Computed values

Crystal, Symmetry, Theory, States at Fermi level with spin-orbit coupling [per eV per atom]
Ca6S4Te, "Cmcm, #63", r²SCAN+rVV10, 0.30
CoPdTe6, "P-1, #2", DFT-r2SCAN, 0.52